crystal  space group  system  method  remark  largest on-site spin moment [μ_B]
rhombohedral YScN$_2$  R3m  neutral N self-interstitial ($\mathrm{N_{i}}$), 48-site supercell  DFT-r2SCAN  doubtful: the result may have an error that comes from the set-up or the analysis  0.164